First-principles data

HSE06 on r2SCAN geometries predicts that an In atom (neighbours O at 2.06, 2.11, 2.14, 2.17 and 2.30 Å; nearest metal Ga at 2.92 Å; 2.34 Å from the defect) at an O vacancy (charge +1; the missing O was bonded to 3 In and 1 Ga; nearest metals Ga at 2.1 Å, In at 2.1 Å, In at 2.3 Å, In at 2.5 Å and Ga at 3.3 Å) in non-crystalline In-Ga oxide of metal composition In:Ga = 1:1 (remark: a learned potential made the glass; this form is never the stable one in HSE06) has a spin-up minus spin-down s-electron count in the atomic PAW sphere of 0.012 electrons, a p-projected spin density integrated over the atomic PAW sphere of 0.009 electrons and a d contribution to the atomic spin moment inside the PAW sphere of 0.004 electrons.

r2SCAN predicts that a Ga atom (neighbours O at 1.81, 1.84, 1.86 and 1.87 Å; nearest metal Ga at 3.11 Å; 4.71 Å from the defect) at an O vacancy holding one H (charge 0; as H on metal; the missing O was bonded to 2 Ga and 1 Zn; nearest metals Ga at 1.6 Å, Ga at 1.9 Å, Zn at 2.2 Å, Ga at 3.2 Å and Ga at 3.3 Å) in amorphous In-Ga-Zn oxide (In:Ga:Zn = 1:3:2) (remark: a learned potential made the glass; this form is never the stable one in HSE06) has a spin-up minus spin-down s-electron count in the atomic PAW sphere of 0.003 electrons, a p-projected spin density integrated over the atomic PAW sphere of 0.002 electrons and a d contribution to the atomic spin moment inside the PAW sphere of 0.001 electrons.

HSE06 on r2SCAN geometries gives an O atom (neighbours Ga at 1.88 Å (which has 4 O), Ga at 2.09 Å (3 O), Zn at 2.12 Å (5 O), In at 2.16 Å (4 O); 2.49 Å from the defect) at an O vacancy (charge +1; the missing O was bonded to 1 In and 2 Ga; nearest metals Ga at 1.7 Å, In at 2.1 Å, Ga at 2.3 Å, Ga at 3.2 Å and Ga at 3.7 Å) in amorphous In-Ga-Zn oxide (In:Ga:Zn = 2:3:1) (remark: a learned potential made the glass; this form is never the stable one in HSE06) a spin-up minus spin-down s-electron count in the atomic PAW sphere of 0.007 electrons and a p-projected spin density integrated over the atomic PAW sphere of 0.037 electrons.

r2SCAN predicts that an O atom (neighbours Ga at 1.90 Å (which has 3 O), Ga at 1.91 Å (5 O), Ga at 1.97 Å (5 O); 3.41 Å from the defect) at an O vacancy (charge +1; the missing O was bonded to 3 Ga; nearest metals Ga at 1.9 Å, Ga at 2.1 Å, Ga at 2.4 Å, Ga at 2.4 Å and Ga at 3.2 Å) in amorphous Ga-Zn oxide (Ga:Zn = 5:1) (remark: a learned potential made the glass; this form is never the stable one in HSE06) has a spin-up minus spin-down s-electron count in the atomic PAW sphere of 0.007 electrons and a p-projected spin density integrated over the atomic PAW sphere of 0.061 electrons.

r2SCAN predicts that an H atom (neighbours Ga at 1.62 Å (which has 3 O), In at 2.14 Å (4 O); nearest O at 2.78 and 2.81 Å) at an O vacancy holding one H (charge 0; as H on metal; the missing O was bonded to 2 In and 1 Ga; nearest metals Ga at 1.7 Å, In at 2.3 Å, In at 3.3 Å, Ga at 3.5 Å and Zn at 3.7 Å) in a-InGaZnO$_{4}$ cooled at a rate of 270 × 10¹² K/s (remark: a learned potential made the glass; this form is never the stable one in HSE06) has a spin-up minus spin-down s-electron count in the atomic PAW sphere of 0.004 electrons.

HSE06 on r2SCAN geometries predicts that a Ga atom (neighbours O at 1.82, 1.84 and 1.88 Å; nearest metal Ga at 2.80 Å; 1.48 Å from the defect) at an O vacancy (charge +1; the missing O was bonded to 3 Ga; nearest metals Ga at 1.5 Å, Ga at 2.0 Å, Ga at 2.9 Å, Zn at 3.4 Å and Ga at 3.5 Å) in non-crystalline Ga-Zn oxide of metal composition Ga:Zn = 2:1 (remark: a learned potential made the glass; this form is never the stable one in HSE06) has a spin-up minus spin-down s-electron count in the atomic PAW sphere of 0.053 electrons, a p-projected spin density integrated over the atomic PAW sphere of 0.087 electrons and a d contribution to the atomic spin moment inside the PAW sphere of 0.015 electrons.

LAK on r2SCAN geometries predicts that a Ga atom (neighbours O at 1.84, 1.87 and 1.90 Å; nearest metal Ga at 3.07 Å; 1.71 Å from the defect) with the most spin in its sphere at an O vacancy holding one H (charge 0; as H on metal; the missing O was bonded to 3 Ga; nearest metals Ga at 1.7 Å, Ga at 1.9 Å, Ga at 2.5 Å, Ga at 3.3 Å and Ga at 3.3 Å) in Ga$_{2}$O$_{3}$ in the amorphous phase (remark: a learned potential made the glass; this form is never the stable one in HSE06) has a spin-up minus spin-down s-electron count in the atomic PAW sphere of 0.208 electrons, a p-projected spin density integrated over the atomic PAW sphere of 0.144 electrons and a d contribution to the atomic spin moment inside the PAW sphere of -0.006 electrons.

LAK on r2SCAN geometries gives an H atom (neighbours Zn at 1.67 Å (which has 3 O), Zn at 1.90 Å (4 O); nearest O at 2.24 and 2.54 Å) at interstitial H (charge 0; as H on metal; nearest metals Zn at 1.7 Å, Zn at 1.9 Å, Ga at 3.1 Å, Zn at 3.4 Å and Ga at 3.6 Å) in non-crystalline Ga-Zn oxide of metal composition Ga:Zn = 1:1 (remark: a learned potential made the glass; the structure isn't a minimum in HSE06; this form is never the stable one in HSE06) a spin-up minus spin-down s-electron count in the atomic PAW sphere of 0.179 electrons.

LAK on r2SCAN geometries predicts that an In atom (neighbours O at 2.09, 2.11, 2.15, 2.17 and 2.23 Å; nearest metal Ga at 3.09 Å; 3.63 Å from the defect) at interstitial H (charge 0; as H on metal; nearest metals Zn at 1.7 Å, In at 2.4 Å, Zn at 3.0 Å, In at 3.2 Å and Zn at 3.2 Å) in amorphous multicomponent oxide with In, Ga and Zn cations in a mole ratio of 4:2:3 (remark: a learned potential made the glass; the structure isn't a minimum in HSE06; this form is never the stable one in HSE06) has a spin-up minus spin-down s-electron count in the atomic PAW sphere of -0.002 electrons, a p-projected spin density integrated over the atomic PAW sphere of -0.001 electrons and a d contribution to the atomic spin moment inside the PAW sphere of 0.001 electrons.

HSE06 on r2SCAN geometries gives an O atom (neighbours Zn at 2.02 Å (which has 4 O), In at 2.09 Å (6 O), In at 2.11 Å (4 O), Zn at 2.15 Å (5 O); 2.71 Å from the defect) at an O vacancy (charge +1; the missing O was bonded to 4 In; nearest metals In at 1.9 Å, In at 2.1 Å, In at 2.5 Å, Zn at 2.9 Å and In at 2.9 Å) in amorphous In-Zn oxide (In:Zn = 1:2) (remark: a learned potential made the glass; it may ionize in a larger cell; this form is never the stable one in HSE06) a spin-up minus spin-down s-electron count in the atomic PAW sphere of 0.007 electrons and a p-projected spin density integrated over the atomic PAW sphere of 0.051 electrons.

LAK on r2SCAN geometries predicts that an H atom (neighbours Zn at 1.68 Å (which has 3 O), Zn at 1.75 Å (3 O); nearest O at 2.90 and 2.93 Å) at an O vacancy holding one H (charge 0; as H on metal; the missing O was bonded to 1 Ga and 2 Zn; nearest metals Zn at 1.8 Å, Zn at 2.1 Å, Zn at 2.7 Å, Zn at 2.8 Å and Ga at 2.8 Å) in non-crystalline Ga-Zn oxide of metal composition Ga:Zn = 1:5 (remark: a learned potential made the glass; the structure isn't a minimum in HSE06; this form is never the stable one in HSE06) has a spin-up minus spin-down s-electron count in the atomic PAW sphere of 0.001 electrons.

LAK on r2SCAN geometries predicts that an O atom (neighbours In at 2.13 Å (which has 6 O), In at 2.13 Å (4 O), In at 2.14 Å (6 O), In at 2.31 Å (6 O); 3.58 Å from the defect) at an O vacancy (charge +1; the missing O was bonded to 4 In; nearest metals In at 2.0 Å, In at 2.3 Å, In at 2.4 Å, In at 2.8 Å and Zn at 3.7 Å) in amorphous In-Zn oxide (In:Zn = 2:1) (remark: a learned potential made the glass; the structure isn't a minimum in HSE06; it may ionize in a larger cell; this form is never the stable one in HSE06) has a spin-up minus spin-down s-electron count in the atomic PAW sphere of 0.004 electrons and a p-projected spin density integrated over the atomic PAW sphere of 0.036 electrons.